Calculations on KNaNi₂O₄ (C2/m, No. 12) with DFT-HSE06 (remark: the magnetic order is undecided) yield a maximum atomic magnetic moment μ_max of 0.89 μB, a saturation magnetization of 0.00 T and an energy gain of the FM state over the most stable alternative spin configuration of 0.0 meV per magnetic atom.
With DFT-r2SCAN, we obtain for Ca₃Cu₂Zn₂Sb₄ (P3̄m1, No. 164) a bulk modulus of 55 GPa.
With HSE06, on the structure from r²SCAN+U, we obtain for La2NiTiO6 (P-1) an ε∞ of 4.93.
With r²SCAN+rVV10, we obtain for GaGe₂SbTe₆ (P3̄1c, No. 163) a magnetization M of 0.00 μ_B/atom.